Calculated properties

Task: estimate the PET-OMat-S (machine-learned potential) result for SnSiC4P8 (P-43m).
Answer: energy of formation 1.3 eV/atom

Task: estimate the HSE result for Au4TeSe5 (I4/m) (remark: doubtful: it includes the strain energy of another functional's geometry).
Answer: energy of formation 0.1 eV/atom

Task: estimate the PET-MAD-S 1.6+D3(BJ) (machine-learned potential) result for KN2P (Fd-3m).
Answer: energy of formation -0.8 eV/atom

Q: What does PET-MAD-S 1.6 (machine-learned potential) give for PbAl2S4 (I422)?
A: The energy of formation is -1.1 eV/atom.

Task: estimate the GGA-PBEsol result for Ir2TaV (I4mm).
Answer: energy of formation -0.5 eV/atom

Task: estimate the LDA result for B2Fe2Pt (P4/mbm).
Answer: energy of formation -0.2 eV/atom

Task: estimate the r²SCAN+rVV10 result for BaHfSe3 (I4/mcm) (remark: doubtful: it includes the strain energy of another functional's geometry).
Answer: energy of formation -1.9 eV/atom

Task: estimate the MS-PBEl result for ReNi7 (Fm-3m) (remark: doubtful).
Answer: energy of formation 0.1 eV/atom

Q: What does GGA-PBEsol give for SrPd2Si2 (P4/nmm)?
A: The energy of formation is -0.8 eV/atom.

Task: estimate the r²SCAN result for Al3Mo2O12W (C2/m).
Answer: energy of formation -2.7 eV/atom

Task: estimate the LDA result for Sc3Y4 (I4/mmm).
Answer: energy of formation 0.0 eV/atom

Task: estimate the MS-PBEl result for Fe2Ge2Mg2N (C2/m) (remark: doubtful: it includes the strain energy of another functional's geometry).
Answer: energy of formation -0.1 eV/atom

Q: What does r²SCAN give for AgCo9Cu2 (P-1) (P-1 order with 50% unlike pairs) (remark: doubtful: it includes the strain energy of another functional's geometry)?
A: The energy of formation is 0.2 eV/atom.

Task: estimate the PET-OMat-S (machine-learned potential) result for LuNiPb (P63mc).
Answer: energy of formation -0.4 eV/atom

Task: estimate the rev-vdW-DF2 result for ClCuI (P-1).
Answer: energy of formation -0.5 eV/atom

Task: estimate the HSE result for AlTa5 (C2/m).
Answer: energy of formation -0.1 eV/atom

Q: What does PET-OMat-S (machine-learned potential) give for ordered Sn0.25Si0.25Ge0.5 (Amm2)?
A: The energy of formation is 0.1 eV/atom.

Q: What does PET-OMat-S (machine-learned potential) give for Zn2Sr (Fd-3m)?
A: The energy of formation is -0.2 eV/atom.

Task: estimate the MS-B86bl result for AlNbZn2 (P4/mmm).
Answer: energy of formation -0.3 eV/atom

Q: What does r²SCAN give for GaI4In2Li (P2/m)?
A: The energy of formation is -0.8 eV/atom.

Task: estimate the GGA-PBEsol result for O6ScTaZr (P42nm).
Answer: energy of formation -3.3 eV/atom

Task: estimate the r²SCAN+SOC result for Be8HfZr3 (Fmmm).
Answer: energy of formation -0.2 eV/atom

Q: What does AM05 give for Mo2NW (P63/mmc) (remark: doubtful: it includes the strain energy of another functional's geometry)?
A: The energy of formation is 0.0 eV/atom.

Q: What does r²SCAN give for lanthanum trihydride (P63/mmc)?
A: The energy of formation is -0.7 eV/atom.

Task: estimate the rVV10 result for C20H8F2Mn2O8S2 (P-1).
Answer: energy of formation -0.5 eV/atom

Q: What does r²SCAN give for NbS6Sn2 (C2/m) (remark: doubtful: it includes the strain energy of another functional's geometry)?
A: The energy of formation is -0.7 eV/atom.

Q: What does HSE give for CoTi4Zn3 (P4/mmm)?
A: The energy of formation is -0.1 eV/atom.

Task: estimate the SOGGA result for Au5FePtRh (Pmm2).
Answer: energy of formation 0.1 eV/atom

Q: What does r²SCAN+rVV10 give for BiCrSb (C2/m)?
A: The energy of formation is 0.3 eV/atom.

Q: What does HSE give for orthorhombic AgCNS (Pnnm)?
A: The energy of formation is 0.2 eV/atom.
Experimentally, AgCNS (C2/c) has a formation enthalpy of 0.228 eV/atom.

Task: estimate the PET-OMat-S (machine-learned potential) result for GaHgMn2 (P4/mmm).
Answer: energy of formation 0.2 eV/atom

Q: What does LDA give for BaCaFeO6Sr (F-43m) (remark: doubtful: it includes the strain energy of another functional's geometry)?
A: The energy of formation is -2.4 eV/atom.